{"formula": "KRhSn2S6", "sg": "P-31m", "xc": "DFT (r2SCAN)", "volume [Å³ per atom]": 27.2}